Calculations on tetragonal Al<sub>3</sub>Cu<sub>2</sub>Ti (P4/mmm, #123) with HISS yield a density of states N(E) averaged over approximately E<sub>F</sub> ± 0.2 eV of 0.235 states/eV per atom.
Calculations on Ba2ZnCd (P4/mmm) with HSE yield a density of states N(E) averaged over approximately E<sub>F</sub> ± 0.2 eV of 0.679 states/eV per atom, an average v<sub>F</sub> of 6.258 10⁵ m/s, a VRH shear modulus G of 13.54 GPa, a Hill-averaged Young's modulus of 33.09 GPa, a c<sub>11</sub> of 40.22 GPa and a c<sub>12</sub> of 6.04 GPa.
Calculations on monoclinic Na<sub>2</sub>NiO<sub>4</sub>Zn (P2/m, #10) (uniaxial ε_[100] = +2.4%, ε<sub>⊥</sub> = 0) with r2SCAN+rVV10 yield a density of states N(E) averaged over approximately E<sub>F</sub> ± 0.2 eV of 0.241 states/eV per atom, an E<sub>strain</sub> of 4.121 meV atom⁻¹ and a stress along the uniaxial loading direction (positive for tension) of 5.468 GPa.
With LDA, we obtain for hexagonal molybdenum monophosphide (biaxially strained by -3% in the (11-20) plane) a density of states N(E) averaged over approximately E<sub>F</sub> ± 0.2 eV of 0.397 states/eV per atom, an average v<sub>F</sub> of 6.142 10⁵ m/s, an E<sub>strain</sub> of 40.45 meV atom⁻¹ and a mean biaxial stress (tension positive) of -15.57 GPa.
With GGA-PBEsol, we obtain for tetragonal AuNaSnZn<sub>2</sub> (I4mm, #107) (in the unit cell of SrAuZn<sub>2</sub>Sn) a density of states N(E) averaged over approximately E<sub>F</sub> ± 0.2 eV of 0.393 states/eV per atom.
With GGA-PBEsol, we obtain for trigonal C<sub>2</sub>Ti<sub>3</sub> (P-3m1, #164) a density of states N(E) averaged over approximately E<sub>F</sub> ± 0.2 eV of 0.625 states/eV per atom, an isotropically averaged Drude plasma energy of 3.110 eV, a Drude ħω_p (ab-plane component) of 3.423 eV, a c-axis Drude plasma frequency of 2.363 eV, a direction-averaged resistivity scaling figure of merit (ρ<sub>0λ</sub>) of 15.94 10⁻¹⁶ Ω m² and a basal-plane ρλ of 13.01 10⁻¹⁶ Ω m².
With r²SCAN, we obtain for hexagonal tungsten monophosphide (WP) (P6<sub>3</sub>/mmc, #194) (initial structure: wurtzite) a density of states N(E) averaged over approximately E<sub>F</sub> ± 0.2 eV of 0.894 states/eV per atom, an average v<sub>F</sub> of 4.383 10⁵ m/s, an isotropically averaged Drude plasma energy of 5.994 eV, a Drude ħω_p (ab-plane component) of 5.726 eV, a c-axis Drude plasma frequency of 6.497 eV and a direction-averaged resistivity scaling figure of merit (ρ<sub>0λ</sub>) of 7.692 10⁻¹⁶ Ω m².
With r²SCAN, we obtain for Nb5In (P-62m) (on the lattice of Zr5In) a density of states N(E) averaged over approximately E<sub>F</sub> ± 0.2 eV of 1.318 states/eV per atom, an isotropically averaged Drude plasma energy of 3.042 eV, a Drude ħω_p (ab-plane component) of 2.734 eV, a c-axis Drude plasma frequency of 3.581 eV, a direction-averaged resistivity scaling figure of merit (ρ<sub>0λ</sub>) of 13.91 10⁻¹⁶ Ω m² and a basal-plane ρλ of 17.43 10⁻¹⁶ Ω m².